Calculated properties

When ScMnCl5 (space group C2/c, monoclinic) is calculated with HSE06, the atomic volume is 29 Å³ per atom.
When KCu4S3 (space group P4/mmm, tetragonal) is calculated with HSE03, the atomic volume is 18 Å³ per atom.
We ran HSE06 on Sr2NiO3F (space group P4/nmm, tetragonal) and found that its atomic volume is 13 Å³ per atom.
We ran r2SCAN on Sc3VRu4 (space group R-3m, rhombohedral) and found that its atomic volume is 16 Å³ per atom.